Relaxed structures from a DFT study of the reaction O-SnBr3* + H2O → O-SnBr2(OH)* + HBr (co-reactant's ligand exchange; following O-H* + SnBr4 → O-SnBr3* + HBr; the grafted Sn is bonded to one O and one OH of the surface) on hydroxylated wurtzite ZnO(0001), with 5.6 bridging OH per nm²

They can include metastable forms and reference structures, such as a clean host or a free molecule. Learned potentials proposed many of the starting structures, and made any amorphous part.

A slab (Br2H12O55SnZn48), relaxed in r2SCAN+rVV10 with the first 54 atoms held:
118
Lattice="11.174 0 0 -5.587 9.677 0 0 0 27.5" pbc="T T F"
H 0.863 1.576 6
H 6.45 1.576 6
H 0.863 4.802 6
H 6.45 4.802 6
H 0.863 8.027 6
H 6.45 8.027 6
O 0.86 1.577 6.964
O 6.447 1.577 6.964
O 3.672 3.197 6.997
O 9.259 3.197 6.997
O 0.86 4.803 6.964
O 6.447 4.803 6.964
O -1.915 6.423 6.997
O 3.672 6.423 6.997
O 0.86 8.028 6.964
O 6.447 8.029 6.964
O -1.915 9.648 6.997
O 3.672 9.648 6.997
Zn 4.475 1.585 7.592
Zn 10.062 1.585 7.592
Zn 1.898 3.19 7.626
Zn 7.486 3.19 7.626
Zn -1.112 4.81 7.592
Zn 4.475 4.81 7.592
Zn -3.688 6.416 7.626
Zn 1.898 6.416 7.626
Zn -1.112 8.036 7.592
Zn 4.475 8.036 7.592
Zn -3.688 9.642 7.626
Zn 1.898 9.642 7.626
O 4.606 1.587 9.586
O 10.193 1.587 9.586
O 1.752 3.179 9.559
O 7.339 3.179 9.559
O -0.981 4.812 9.586
O 4.606 4.812 9.586
O 1.752 6.405 9.559
O 7.339 6.405 9.559
O -0.981 8.038 9.586
O 4.606 8.038 9.586
O -3.836 9.63 9.559
O 1.752 9.63 9.559
Zn 3.638 3.2 10.166
Zn 9.225 3.2 10.166
Zn -1.949 6.425 10.166
Zn 3.638 6.425 10.166
Zn -1.949 9.651 10.166
Zn 3.638 9.651 10.166
Zn 0.864 1.565 10.272
Zn 6.451 1.565 10.272
Zn 0.864 4.791 10.272
Zn 6.451 4.79 10.272
Zn 0.864 8.016 10.272
Zn 6.451 8.016 10.272
O 9.206 0.007 12.137
O 3.612 3.193 12.12
O -1.962 6.371 12.134
O 3.604 6.456 12.142
O -1.986 9.606 12.141
O 0.898 1.549 12.237
O 6.43 1.596 12.199
O 9.208 3.194 12.155
O 0.888 4.828 12.242
O 6.43 4.777 12.197
O 0.866 8.046 12.226
O 6.453 8.012 12.229
Zn 4.537 1.566 12.723
Zn 4.539 4.818 12.723
Zn -1.038 7.992 12.739
Zn 4.55 8.068 12.744
Zn 10.172 1.599 12.783
Zn -1.008 4.784 12.812
Zn 7.375 6.367 12.84
Zn 7.369 0.007 12.855
Zn 1.802 3.191 12.876
Zn 7.364 3.187 12.905
Zn 1.796 6.453 12.927
Zn -3.788 9.603 12.931
O 4.453 1.52 14.649
O 4.458 4.854 14.65
O -0.92 1.616 14.74
O -1.056 7.889 14.687
O 4.544 8.164 14.701
O 7.355 0.097 14.812
O 1.835 3.187 14.849
O -0.952 4.757 14.78
O 7.359 6.282 14.791
O 7.323 3.188 14.854
O 1.818 6.582 14.941
O -3.783 9.5 14.959
Zn 9.219 0.069 15.35
Zn 0.902 1.552 15.446
Zn 3.713 3.188 15.368
Zn 9.196 3.179 15.403
Zn -1.957 6.313 15.384
Zn 3.733 6.501 15.385
Zn 6.366 7.858 15.398
Zn 0.757 8.19 15.413
Zn -1.856 9.549 15.398
Zn 0.924 4.86 15.469
Zn 6.236 1.62 15.558
Zn 6.248 4.763 15.558
O 5.3 3.19 16.669
O 5.377 6.516 16.658
O -0.219 9.542 16.66
O 9.193 0.411 17.346
O 9.29 2.921 17.327
H 9.243 1.459 17.426
O 0.973 4.899 17.369
H 5.196 3.177 17.624
H 5.374 6.544 17.619
H -0.294 9.398 17.608
H 10.01 0.127 17.779
Br -2.11 6.272 17.849
Br 1.169 1.509 17.882
Sn -0.491 3.985 18.168
O -0.532 3.899 20.119
H -1.311 3.419 20.418

A slab (Br2H12O55SnZn48), relaxed in r2SCAN+rVV10 with the first 54 atoms held:
118
Lattice="11.174 0 0 -5.587 9.677 0 0 0 27.5" pbc="T T F"
H 0.863 1.576 6
H 6.45 1.576 6
H 0.863 4.802 6
H 6.45 4.802 6
H 0.863 8.027 6
H 6.45 8.027 6
O 0.86 1.577 6.964
O 6.447 1.577 6.964
O 3.672 3.197 6.997
O 9.259 3.197 6.997
O 0.86 4.803 6.964
O 6.447 4.803 6.964
O -1.915 6.423 6.997
O 3.672 6.423 6.997
O 0.86 8.028 6.964
O 6.447 8.029 6.964
O -1.915 9.648 6.997
O 3.672 9.648 6.997
Zn 4.475 1.585 7.592
Zn 10.062 1.585 7.592
Zn 1.898 3.19 7.626
Zn 7.486 3.19 7.626
Zn -1.112 4.81 7.592
Zn 4.475 4.81 7.592
Zn -3.688 6.416 7.626
Zn 1.898 6.416 7.626
Zn -1.112 8.036 7.592
Zn 4.475 8.036 7.592
Zn -3.688 9.642 7.626
Zn 1.898 9.642 7.626
O 4.606 1.587 9.586
O 10.193 1.587 9.586
O 1.752 3.179 9.559
O 7.339 3.179 9.559
O -0.981 4.812 9.586
O 4.606 4.812 9.586
O 1.752 6.405 9.559
O 7.339 6.405 9.559
O -0.981 8.038 9.586
O 4.606 8.038 9.586
O -3.836 9.63 9.559
O 1.752 9.63 9.559
Zn 3.638 3.2 10.166
Zn 9.225 3.2 10.166
Zn -1.949 6.425 10.166
Zn 3.638 6.425 10.166
Zn -1.949 9.651 10.166
Zn 3.638 9.651 10.166
Zn 0.864 1.565 10.272
Zn 6.451 1.565 10.272
Zn 0.864 4.791 10.272
Zn 6.451 4.79 10.272
Zn 0.864 8.016 10.272
Zn 6.451 8.016 10.272
O 3.615 3.219 12.131
O -1.927 6.383 12.148
O 3.61 6.456 12.112
O 3.613 9.67 12.13
O 6.418 1.615 12.187
O 9.203 3.173 12.181
O 0.883 4.805 12.23
O 6.414 4.808 12.205
O 6.489 8.02 12.22
O 0.858 8.055 12.204
O -1.971 9.593 12.161
O 0.876 1.541 12.259
Zn 4.53 1.575 12.708
Zn 4.57 8.048 12.712
Zn 7.351 0.008 12.83
Zn 10.152 1.557 12.814
Zn -1 4.778 12.806
Zn 4.523 4.854 12.78
Zn 7.404 6.378 12.839
Zn -1.004 7.993 12.823
Zn 1.802 3.184 12.873
Zn 7.332 3.206 12.88
Zn 1.801 6.458 12.877
Zn -3.775 9.607 12.947
O 4.43 1.571 14.635
O 4.642 8.146 14.631
O 4.412 4.959 14.712
O 7.313 0.176 14.752
O 10.172 1.516 14.824
O 7.264 3.248 14.842
O -0.944 4.685 14.79
O 7.446 6.304 14.79
O 1.799 6.543 14.813
O -0.952 7.902 14.791
O 1.824 3.157 14.86
O -3.748 9.542 15.006
Zn 9.145 3.114 15.243
Zn 3.724 3.249 15.34
Zn 0.871 1.547 15.445
Zn 0.976 4.877 15.385
Zn -1.878 6.306 15.392
Zn 6.414 7.866 15.372
Zn -1.796 9.569 15.38
Zn 3.564 9.599 15.362
Zn 6.211 1.646 15.527
Zn 6.219 4.852 15.541
Zn 3.674 6.645 15.544
Zn 0.936 8.199 15.589
O 5.308 3.224 16.691
O 5.531 6.529 16.687
O 2.8 8.241 16.691
O -0.219 9.648 16.711
O 9.007 3.211 17.295
O 0.955 5.079 17.3
O -1.886 5.936 17.409
H 8.182 3.683 17.479
H 5.114 3.21 17.633
H 5.569 6.597 17.645
H 2.868 8.299 17.647
H 5.311 0.037 17.668
Br 0.59 1.775 17.907
H -1.709 6.727 17.93
Sn -0.635 4.34 18.022
Br -1.015 4.475 20.461

A slab (Br2H12O55SnZn48), relaxed in r2SCAN+rVV10 with the first 54 atoms held:
118
Lattice="11.174 0 0 -5.587 9.677 0 0 0 27.5" pbc="T T F"
H 0.863 1.576 6
H 6.45 1.576 6
H 0.863 4.802 6
H 6.45 4.802 6
H 0.863 8.027 6
H 6.45 8.027 6
O 0.86 1.577 6.964
O 6.447 1.577 6.964
O 3.672 3.197 6.997
O 9.259 3.197 6.997
O 0.86 4.803 6.964
O 6.447 4.803 6.964
O -1.915 6.423 6.997
O 3.672 6.423 6.997
O 0.86 8.028 6.964
O 6.447 8.029 6.964
O -1.915 9.648 6.997
O 3.672 9.648 6.997
Zn 4.475 1.585 7.592
Zn 10.062 1.585 7.592
Zn 1.898 3.19 7.626
Zn 7.486 3.19 7.626
Zn -1.112 4.81 7.592
Zn 4.475 4.81 7.592
Zn -3.688 6.416 7.626
Zn 1.898 6.416 7.626
Zn -1.112 8.036 7.592
Zn 4.475 8.036 7.592
Zn -3.688 9.642 7.626
Zn 1.898 9.642 7.626
O 4.606 1.587 9.586
O 10.193 1.587 9.586
O 1.752 3.179 9.559
O 7.339 3.179 9.559
O -0.981 4.812 9.586
O 4.606 4.812 9.586
O 1.752 6.405 9.559
O 7.339 6.405 9.559
O -0.981 8.038 9.586
O 4.606 8.038 9.586
O -3.836 9.63 9.559
O 1.752 9.63 9.559
Zn 3.638 3.2 10.166
Zn 9.225 3.2 10.166
Zn -1.949 6.425 10.166
Zn 3.638 6.425 10.166
Zn -1.949 9.651 10.166
Zn 3.638 9.651 10.166
Zn 0.864 1.565 10.272
Zn 6.451 1.565 10.272
Zn 0.864 4.791 10.272
Zn 6.451 4.79 10.272
Zn 0.864 8.016 10.272
Zn 6.451 8.016 10.272
O 9.203 0.009 12.139
O 3.613 3.192 12.121
O -1.965 6.367 12.13
O 3.609 6.455 12.141
O -1.987 9.607 12.142
O 0.898 1.548 12.238
O 6.43 1.603 12.201
O 9.215 3.191 12.156
O 0.888 4.829 12.24
O 6.432 4.778 12.198
O 0.863 8.044 12.223
O 6.453 8.014 12.229
Zn 4.536 1.566 12.725
Zn 4.542 4.815 12.726
Zn -1.043 7.989 12.733
Zn 4.55 8.07 12.746
Zn 7.363 0.007 12.849
Zn 10.174 1.597 12.791
Zn -1.007 4.786 12.815
Zn 7.375 6.37 12.844
Zn 1.801 3.192 12.874
Zn 7.373 3.193 12.902
Zn 1.8 6.452 12.918
Zn -3.788 9.603 12.937
O 4.457 1.514 14.655
O 4.464 4.846 14.653
O -1.067 7.877 14.677
O 4.537 8.171 14.701
O 7.326 0.094 14.807
O -0.917 1.606 14.753
O 1.836 3.191 14.845
O -0.943 4.758 14.779
O 7.357 6.288 14.792
O 7.345 3.199 14.854
O 1.827 6.586 14.927
O -3.78 9.5 14.966
Zn 9.202 0.069 15.346
Zn 3.711 3.184 15.376
Zn 9.214 3.183 15.415
Zn -1.961 6.305 15.399
Zn 3.739 6.498 15.382
Zn 6.359 7.863 15.408
Zn 0.742 8.171 15.401
Zn -1.847 9.538 15.397
Zn 0.908 1.551 15.45
Zn 6.246 1.638 15.524
Zn 0.935 4.868 15.464
Zn 6.254 4.77 15.565
O 5.315 3.177 16.662
O 5.378 6.507 16.653
O -0.216 9.486 16.689
O 9.099 0.452 17.32
O 9.363 2.911 17.336
H 9.255 1.501 17.439
O 0.992 4.974 17.362
H 5.217 3.155 17.619
H 5.365 6.594 17.611
H -0.399 9.257 17.607
H 8.264 0.239 17.75
Br -2.105 6.247 17.848
Br 1.264 1.616 17.874
Sn -0.402 3.947 18.171
O -0.543 3.863 20.118
H 0.175 4.35 20.535

A slab (Br2H12O55SnZn48), relaxed in r2SCAN+rVV10 with the first 54 atoms held:
118
Lattice="11.174 0 0 -5.587 9.677 0 0 0 27.5" pbc="T T F"
H 0.863 1.576 6
H 6.45 1.576 6
H 0.863 4.802 6
H 6.45 4.802 6
H 0.863 8.027 6
H 6.45 8.027 6
O 0.86 1.577 6.964
O 6.447 1.577 6.964
O 3.672 3.197 6.997
O 9.259 3.197 6.997
O 0.86 4.803 6.964
O 6.447 4.803 6.964
O -1.915 6.423 6.997
O 3.672 6.423 6.997
O 0.86 8.028 6.964
O 6.447 8.029 6.964
O -1.915 9.648 6.997
O 3.672 9.648 6.997
Zn 4.475 1.585 7.592
Zn 10.062 1.585 7.592
Zn 1.898 3.19 7.626
Zn 7.486 3.19 7.626
Zn -1.112 4.81 7.592
Zn 4.475 4.81 7.592
Zn -3.688 6.416 7.626
Zn 1.898 6.416 7.626
Zn -1.112 8.036 7.592
Zn 4.475 8.036 7.592
Zn -3.688 9.642 7.626
Zn 1.898 9.642 7.626
O 4.606 1.587 9.586
O 10.193 1.587 9.586
O 1.752 3.179 9.559
O 7.339 3.179 9.559
O -0.981 4.812 9.586
O 4.606 4.812 9.586
O 1.752 6.405 9.559
O 7.339 6.405 9.559
O -0.981 8.038 9.586
O 4.606 8.038 9.586
O -3.836 9.63 9.559
O 1.752 9.63 9.559
Zn 3.638 3.2 10.166
Zn 9.225 3.2 10.166
Zn -1.949 6.425 10.166
Zn 3.638 6.425 10.166
Zn -1.949 9.651 10.166
Zn 3.638 9.651 10.166
Zn 0.864 1.565 10.272
Zn 6.451 1.565 10.272
Zn 0.864 4.791 10.272
Zn 6.451 4.79 10.272
Zn 0.864 8.016 10.272
Zn 6.451 8.016 10.272
O 9.203 0.003 12.13
O 3.617 3.191 12.119
O -1.962 6.369 12.13
O 3.603 6.457 12.139
O -1.998 9.608 12.146
O 0.891 1.544 12.237
O 6.431 1.591 12.2
O 9.206 3.195 12.157
O 0.895 4.826 12.242
O 6.432 4.789 12.198
O 0.866 8.05 12.227
O 6.462 8.016 12.235
Zn 4.538 1.561 12.722
Zn 4.539 4.82 12.718
Zn -1.042 7.993 12.73
Zn 4.554 8.07 12.741
Zn 10.164 1.589 12.785
Zn -1.003 4.789 12.802
Zn 7.378 0.007 12.869
Zn 1.803 3.181 12.867
Zn 7.355 3.191 12.887
Zn 7.383 6.372 12.858
Zn 1.798 6.457 12.921
Zn -3.796 9.609 12.957
O 4.462 1.513 14.649
O 4.462 4.856 14.645
O 10.222 1.615 14.736
O -1.064 7.885 14.672
O 4.546 8.158 14.688
O 7.359 0.094 14.825
O 1.848 3.167 14.835
O 7.31 3.199 14.841
O -0.933 4.754 14.772
O 7.379 6.291 14.809
O 1.814 6.582 14.942
O -3.796 9.523 15.012
Zn 9.185 3.189 15.313
Zn 9.227 0.049 15.43
Zn 3.722 3.19 15.357
Zn 0.939 4.862 15.441
Zn -1.939 6.311 15.433
Zn 3.736 6.504 15.375
Zn 6.357 7.859 15.407
Zn 0.744 8.191 15.398
Zn -1.853 9.54 15.386
Zn 0.883 1.576 15.463
Zn 6.244 1.618 15.55
Zn 6.248 4.776 15.564
O 5.307 3.182 16.664
O 5.379 6.499 16.656
O -0.227 9.522 16.669
O 9.46 0.388 17.328
O 9.222 2.988 17.318
O 1.161 4.679 17.327
H 9.192 1.983 17.435
O 0.611 1.749 17.451
H -0.096 1.077 17.611
H 5.207 3.179 17.62
H 5.372 6.558 17.616
H -0.345 9.318 17.602
Br -1.835 6.196 17.843
H 3.419 9.494 17.953
Sn -0.176 3.564 18.083
Br -0.351 3.355 20.523
